With optB86b-vdW, we obtain for orthorhombic ordered Hf0.5Ti0.5B2 (Immm, no. 71) a formation energy of -1.1 eV atom⁻¹.